Calculated properties

When a thin film exposing the (001) face of TiNiCu$_{2}$ (t$_{film}$ ≈ 10 Å, surface ∥ parent {001}_tet) is calculated with PBEsol+DMFT, the largest local d moment surviving at long times in the paramagnet is 0.180 Bohr magnetons, the largest instantaneous d-shell magnetic moment is 1.652 Bohr magnetons and the mass enhancement m*/m is 1.190. When Co$_{7}$Cu (space group Fm$\bar{3}$m, No. 225) is calculated with PBEsol+DMFT, the largest local d moment surviving at long times in the paramagnet is 0.810 Bohr magnetons and the largest instantaneous d-shell magnetic moment is 1.608 Bohr magnetons. We ran PBEsol+DMFT on Cr substituting for Hf in AlB2-type HfB2 (space group P6/mmm) (12.5% Cr) and found that its largest local d moment surviving at long times in the paramagnet is 0.845 Bohr magnetons and its largest instantaneous d-shell magnetic moment is 2.145 Bohr magnetons. We ran PBEsol+DMFT on a mercury substitutional on indium in NbMn$_{4}$In (space group F$\bar{4}$3m, No. 216) (1/4 substitution) and found that its largest local d moment surviving at long times in the paramagnet is 0.973 Bohr magnetons and its largest instantaneous d-shell magnetic moment is 2.227 Bohr magnetons. We ran PBEsol+DMFT on a neutral hydrogen interstitial defect in RbMnP (space group P4/nmm, No. 129) (supercell size: 24 atoms) and found that its largest local d moment surviving at long times in the paramagnet is 1.849 Bohr magnetons and its largest instantaneous d-shell magnetic moment is 2.562 Bohr magnetons. When a neutral gold vacancy in Nb$_{6}$RhAu (space group Pm$\bar{3}$, No. 200) (supercell size: 32 atoms) is calculated with PBEsol+DMFT, the largest local d moment surviving at long times in the paramagnet is 0.111 Bohr magnetons and the largest instantaneous d-shell magnetic moment is 1.752 Bohr magnetons. We ran PBEsol+DMFT on a neutral tantalum vacancy (site 2 of 3) in Ta$_{3}$Cr$_{5}$N$_{4}$ (space group P4mm, No. 99) (supercell size: 48 atoms) (remark: doubtful: the result may owe much to the strain of another method's geometry) and found that its largest local d moment surviving at long times in the paramagnet is 2.571 Bohr magnetons and its largest instantaneous d-shell magnetic moment is 2.975 Bohr magnetons. We ran PBEsol+DMFT on a (110) slab of FeNiZn$_{2}$ (space group P4/mmm, No. 123) (7.4 Å thick) and found that its largest local d moment surviving at long times in the paramagnet is 2.298 Bohr magnetons and its largest instantaneous d-shell magnetic moment is 2.531 Bohr magnetons.